First-principles data

PET-MAD-S 1.6 (machine-learned potential) gives tetragonal AcSBr (space group P4/nmm, #129) an atomic volume of 31.4 Å3/atom.
DFT (PBEsol) gives PbZnSn2Sb4 (space group I-4) (at 4.5 GPa) an atomic volume of 32.1 Å3/atom.